Computed values

Formula & Space group & Theory & Density of states within about 0.2 eV of the Fermi level [states/eV per atom] \\
\hline
WRuAg$_2$ intermetallic & Amm2 & r²SCAN & 0.626 \\